Calculated properties

With DFT-r2SCAN, we obtain for C2 Si1 Zr1 (R3m) an effective mass of electrons of 0.52 m₀. Calculations on NiSi2 (nickel disilicide) (Fm-3m) ((110)-plane biaxial strain: +3%) with optB88-vdW yield an electronic density of states near the Fermi level (within about 0.2 eV) of 0.310 states/eV per atom and a Fermi-surface average of v_F of 6.597 10⁵ m/s. Calculations on Al3BN4 (P-43m) (+1.2% biaxial strain in the (001) plane) with DFT-PBE yield an average electronic part of the relative permittivity of 4.862, a static refractive index n(0) averaged over directions of 2.205 and a refractive index difference n_e − n_o of 0.000. Calculations on As3 F3 Ga2 In2 (R3) with DFT-r2SCAN (remark: doubtful: it includes the strain energy of another functional's geometry) yield an E_f of -1.0 eV/atom.